Computed values

holmium oxysulfate [C2/c, #15]
functional: r2SCAN shifted to the HSE06 gap
refractive index extrapolated to infinite wavelength: 1.85
high-frequency dielectric constant: 3.42
n(589 nm): 1.87
long-wavelength refractive-index anisotropy: 0.052
birefringence at 589 nm: 0.055
Abbe's number: 63

Rb2MgNiH6 [P-3m1, #164]
functional: r2SCAN shifted to the HSE06 gap
refractive index extrapolated to infinite wavelength: 1.84
high-frequency dielectric constant: 3.39
n(589 nm): 1.96
long-wavelength refractive-index anisotropy: 0.180
birefringence at 589 nm: 0.271
Abbe's number: 6.7